DFT results

1. CdMgTe₂ (space group P-4m2): r2SCAN+rVV10 static dielectric constant 8.7
2. TlSbP₂Se₆ (space group P2₁): r2SCAN+rVV10 formation energy per atom -0.26 eV per atom
3. Sr₄SiN₄ (space group P-1): DFT-HSE06 calculated energy gap 2.02 eV
4. CrGeSbO₆ (space group P4₂nm): r2SCAN+U calculated density 6.15 g/cm3, energy relative to the most stable decomposition products -1 meV atom⁻¹
5. RbSb₂Se₄(10-1) surface (space group P-1): the study of adsorption in HSE06 (starting from r2SCAN+rVV10's structures) hydrogen adsorption energy calculated with the HSE06 hybrid functional 0.76 eV
6. Er2Si2O7 (space group P21/c): DFT-HSE06 (remark: 4f levels left out) calculated Eg (direct) 6.79 eV, calculated band gap with SOC 6.72 eV
7. ZnK₆S₄ (space group P6₃mc): DD-RSH-CAM with spin-orbit coupling calculated energy gap 4.25 eV
8. NiTeO3 (space group Pnma), double counting: following, kelvin: 600: r2SCAN+DMFT at 600 K magnetic-ion contribution to the states at the poorer edge of the DMFT gap (0 if there is no gap or a wide band sets it) 30 %
9. Sc₂SrS₄ (space group Pnma): DFT-r2SCAN formation energy per atom -2.32 eV per atom
10. C4O8N8Cl4 (space group P21/c): DFT-HSE06 calculated Eg (direct) 2.62 eV
11. Nb₂SeF₁₄ (space group P2₁/c): r2SCAN+rVV10 G-modulus 6 GPa, E 16 GPa
12. InRe₄Hf₅ (space group P4/mmm): DFT-r2SCAN atomic volume 18.3 Å^3/atom
13. YMg8Cu4 (space group I4/mmm), (110) surface: DFT-r2SCAN electron work function 3.73 eV
14. Sc₄SeS₂ (space group Cmcm): r2SCAN+rVV10 formation energy per atom -1.72 eV per atom
15. BiScCa (space group I4/mmm): DFT-PBEsol total magnetic moment per atom 0.21 μB/atom
16. La3Pd4Sb4 (space group Immm): DFT-r2SCAN atomic volume 24.7 Å^3/atom
17. Ag₂Eu₃ (space group P4/mbm): DFT-r2SCAN total magnetic moment per atom 4.49 μB/atom
18. SnIn₄CoLu (space group P4/mmm): r2SCAN+rVV10 atomic volume 21.6 Å^3/atom
19. NbCu₂NaS₄ (space group Ama2): r2SCAN+rVV10 calculated density 3.42 g/cm3, energy relative to the most stable decomposition products 35 meV atom⁻¹, atomisation energy per atom 4.41 eV per atom
20. Zr₂Sb₂H(001) surface (space group P-4m2): DFT-r2SCAN E_surf 0.23 J m-2
21. MgCa₃O (space group Pm-3m): r2SCAN+rVV10 atomic volume 24.2 Å^3/atom
22. NbHf₂Ge₂(210) surface (space group P4/mbm): DFT-r2SCAN E_surf 2.27 J m-2
23. Mo₂Ba₃O₉ (space group R-3c), Agᵢ defect: r2SCAN, against HSE06's band edges donor ionization energy ΔED from the conduction band edge 0.58 eV, depth of the defect's deepest level from the nearer band edge 1.17 eV, acceptor CTL w.r.t. VBM 3.63 eV
24. YAu4Si2 (space group Cmmm), (010) surface: DFT-r2SCAN Ead (intact N₂, r2SCAN) -0.12 eV